Simulation summary

monoclinic Hf$_{3}$GeO$_{8}$ (P2/m), under 3 GPa by GGA-PBE -> orientationally averaged effective hole mass (harmonic average) 1.913 m_0
orthorhombic ScGe$_{2}$TaO$_{6}$ (Amm2) by GGA-PBEsol -> orientationally averaged effective hole mass (harmonic average) 0.797 m_0
rhombohedral CdPb$_{6}$Se$_{2}$Te$_{5}$ (R3m) by DFT-LDA (remark: doubtful: the gap is so narrow that the bands may be inverted) -> orientationally averaged effective hole mass (harmonic average) 0.337 m_0
tetragonal MgSn$_{3}$O$_{4}$ (P4mm) by rVV10 -> orientationally averaged effective hole mass (harmonic average) 1.016 m_0, C11 98.11 GPa, C12 76.04 GPa, C13 13.57 GPa, C33 21.01 GPa
rhombohedral ordered YIn$_{0.5}$Ga$_{0.5}$O$_{3}$ (R3), under 16 GPa by LAK (remark: doubtful) -> orientationally averaged effective hole mass (harmonic average) 2.460 m_0
Ge8SSe4Te3 (Pm), +4.5% uniaxial strain along [010] by rev-vdW-DF2 -> orientationally averaged effective hole mass (harmonic average) 0.382 m_0, elastic strain energy 7.228 meV atom⁻¹, tension-positive uniaxial stress 2.219 GPa
trigonal ordered Al$_{0.5}$Ga$_{0.5}$N (P3m1) by PBEsol+SOC -> orientationally averaged effective hole mass (harmonic average) 0.692 m_0
TlGeI3 (R3m), -0.8% uniaxial strain along [0001] by GGA-PBEsol -> orientationally averaged effective hole mass (harmonic average) 0.068 m_0, elastic strain energy 0.130 meV atom⁻¹, tension-positive uniaxial stress -0.104 GPa
alpha-MgCl2 (R-3m) by r²SCAN (remark: doubtful) -> orientationally averaged effective hole mass (harmonic average) 1.268 m_0
tetragonal MgAg$_{2}$SiS$_{4}$ (I$\bar{4}$) by BLYP -> orientationally averaged effective hole mass (harmonic average) 1.193 m_0, VRH shear modulus G 16.57 GPa, E$_{Hill}$ 44.84 GPa, C11 67.82 GPa, C12 43.82 GPa
trigonal ordered Sn$_{0.75}$Si$_{0.25}$S$_{0.5}$Se$_{1.5}$ (P$\bar{3}$m1) by GGA-PBEsol (remark: doubtful: the gap is so narrow that the bands may be inverted) -> orientationally averaged effective hole mass (harmonic average) 1.208 m_0
Sn4S7Se (P3m1), +4.5% uniaxial strain along [0001], other dimensions held by PBEsol+D3(BJ) -> orientationally averaged effective hole mass (harmonic average) 0.515 m_0